{"compound": "ordered Cs2PbCl2I1.5Br0.5", "space_group": "Amm2, orthorhombic", "method": "HSE06", "ΔE_mix vs. I4/mmm Cs2PbCl2Br2 and I4/mmm Cs2PbCl2I2 [meV/atom]": 1.322}